Bi2Ag2La (111) surface (space group Cmcm) / r2SCAN+rVV10 / workfunction 3.9 eV
LiN2 (space group P63/mmc), (11-20) surface / r2SCAN+rVV10 / E_surf 0.6 J/m^2
Nb15RuN20 (space group Cm) / r2SCAN meta-GGA / theoretical density 7.31 g/cm3 / energy relative to competing phases 59 meV atom⁻¹ / E_coh 6.64 eV per atom / density of states at the Fermi level 0.17 per eV per atom
AuLaO2 (space group P63/mmc) / r2SCAN meta-GGA / volume 19 Å3/atom
Zn2Ca3Ge3 (131) surface (space group Cmcm) / r2SCAN meta-GGA / E_surf 0.8 J/m^2
SnBeAsP (010) surface (space group Cc) / band alignment in G0W0 (on r2SCAN's bands) / quasiparticle ionisation energy (IE) from G_0W_0 5.81 eV / one-shot GW electron affinity at the most stable facet 4.23 eV
Cu2MgCa2 (110) surface (space group C2/c) / r2SCAN meta-GGA / E_surf 0.8 J/m^2
ScCoCa3O6 (11-20) surface (space group R-3c), non-spin-polarized / r2SCAN meta-GGA / ionization energy 3.4 eV
NiTi4C2 (130) surface (space group Cmcm), non-spin-polarized / r2SCAN meta-GGA / E_surf 2.1 J/m^2
TaHfSi (space group I4/mmm) / r2SCAN meta-GGA / formation enthalpy -0.7 eV per atom
AlTi2 (space group I4/mcm) / r2SCAN meta-GGA / volume 17 Å3/atom
AuK2Sb (space group Cmcm) / r2SCAN meta-GGA / formation enthalpy -0.6 eV per atom
AgYSe2 (space group P212121) / r2SCAN+rVV10 (remark: with most of the surface rearranged) / equilibrium crystal shape (ECS) elongation 1.01 / flatness of the Wulff polyhedron 1.013 / percentage area of the main crystallographic form in the equilibrium habit 17 % / Wulff-shape surface energy Σγ_hkl A_hkl/ΣA_hkl 0.71 J/m^2 / E_f of a 5 nm nanoparticle -1.282 eV per atom / sphericity of the Wulff shape 0.96
Cu2DyGe2 (103) surface (space group I4/mmm) / r2SCAN meta-GGA / E_surf 1.1 J/m^2
BeAg2GeS4 (space group I-4) / HSE06 hybrid DFT / volume 20 Å3/atom
spinel CdY2Se4 / G0W0@r2SCAN (with r2SCAN's spin-orbit coupling added) / calculated Eg^dir (G0W0+SOC) 1.89 eV / calculated ΔEg (direct minus fundamental, SOC-corrected G0W0) 0.00 eV
Ga4Ni4Y3 (space group Immm) / r2SCAN meta-GGA / volume 18 Å3/atom
ZnCdTe2 (102) surface (space group I-42d) / the study of adsorption in HSE06+D4 (starting from r2SCAN+rVV10's structures) / HSE06-D4 Ead of O 1.99 eV / HSE06-D4 Ead of S 0.57 eV / HSE06-D4 adsorption energy of O relative to that of S 1.428 eV
beta-AlCo (110) surface / RPBE / Ead of C using RPBE 2.02 eV
orthorhombic CrBiO3 (010) surface / r2SCAN meta-GGA (remark: may be polar) / E_surf 1.2 J/m^2
Ag32CrSc31 (space group Im-3m) / r2SCAN meta-GGA / formation enthalpy -0.2 eV per atom
Nb3Si (space group I-4), O interstitial defect / r2SCAN meta-GGA / binding energy (BE) of one additional O atom 3.06 eV / excess volume of the cell with one added O atom over the pristine cell 7.4 Å3 / net spin moment change of the simulation cell after inserting one oxygen atom 0.00 μB
MgRb4F6 (01-12) surface (space group R-3c) / r2SCAN+rVV10 / E_surf 0.5 J/m^2
Au2Mg2Ca3P4 (space group P-3m1) / HSE06 hybrid DFT / calculated minimum direct band gap 0.15 eV / calculated energy gap including spin-orbit interaction 0.16 eV / theoretical density 4.89 g/cm3 / energy relative to competing phases 2 meV atom⁻¹
In8Mg16AsP7N32 (space group Cm) / r2SCANh / formation enthalpy -0.8 eV per atom
Rh7Y4As6 (space group Im-3m), He interstitial defect / r2SCAN meta-GGA / binding energy (BE) of one additional He atom -2.29 eV / excess volume of the cell with one added He atom over the pristine cell 11.0 Å3 / net spin moment change of the simulation cell after inserting one helium atom 0.00 μB
LiMgPdSn-type AlCoFeTi / r2SCAN+rVV10 / elastic shear modulus 152 GPa / Young's modulus E 368 GPa
Tl8Ti8W7O40SF8 (11-1) surface (space group C2) / r2SCAN meta-GGA / E_surf 0.3 J/m^2
NiSm3Si2 (space group Pnma) / r2SCAN meta-GGA / theoretical density 6.73 g/cm3 / energy relative to competing phases -37 meV atom⁻¹ / density of states at the Fermi level 0.40 per eV per atom
Al2GaP3 (space group Cc), start: r²SCAN / GW (G0W0@r2SCAN) / calculated band gap 2.6 eV
NbHfB2 (space group Amm2) / DFT-LDA / theoretical density 10.43 g/cm3 / energy relative to competing phases 28 meV atom⁻¹ / density of states at the Fermi level 0.34 per eV per atom
Al3FeSc4 (space group Im-3m) / r2SCAN meta-GGA / K0 78 GPa